First-principles data

Formula  Space group  Method  Result
CaLaMnCrO₆  Pc  r2SCAN+U and HSE06  elastic tensor component C46 1.4 GPa
CrZrTaO₆  P4₂nm  r2SCAN+U and HSE06  elastic tensor component C11 285 GPa; elastic tensor component C12 196 GPa; elastic tensor component C13 157 GPa; elastic tensor component C33 462 GPa; elastic tensor component C44 106 GPa; elastic tensor component C66 216 GPa
CaFeO₂  P4̄2₁m  r2SCAN+U and HSE06  elastic tensor component C11 300 GPa; elastic tensor component C12 79.4 GPa; elastic tensor component C13 72.4 GPa; elastic tensor component C33 106 GPa; elastic tensor component C44 28.1 GPa; elastic tensor component C66 60.5 GPa
zinc dichromate (ZnCr₂O₇)  P2₁  r²SCAN  elastic tensor component C44 11.6 GPa; elastic tensor component C55 13.4 GPa; elastic tensor component C66 5.4 GPa; elastic tensor component C15 -7.3 GPa; elastic tensor component C25 -0.1 GPa; elastic tensor component C35 0.0 GPa
Ba2Cu2O5  Pna21  r²SCAN  elastic tensor component C11 46.6 GPa; elastic tensor component C12 22.8 GPa; elastic tensor component C13 49.6 GPa; elastic tensor component C22 65.6 GPa; elastic tensor component C23 43.4 GPa; elastic tensor component C33 126 GPa
MnTi3V2(PO4)6  R3  r2SCAN+U and HSE06  elastic tensor component C11 223 GPa; elastic tensor component C12 103 GPa; elastic tensor component C13 86.8 GPa; elastic tensor component C33 177 GPa; elastic tensor component C44 64.9 GPa; elastic tensor component C14 -0.5 GPa
Sr₂MgBiSb  Cmc2₁  r2SCAN+rVV10 and r2SCAN  elastic tensor component C11 79.4 GPa; elastic tensor component C12 26.1 GPa; elastic tensor component C13 23.9 GPa; elastic tensor component C22 59.7 GPa; elastic tensor component C23 22.6 GPa; elastic tensor component C33 32.5 GPa
Sr2Ga2SiO7  P21  r²SCAN  elastic tensor component C46 -0.2 GPa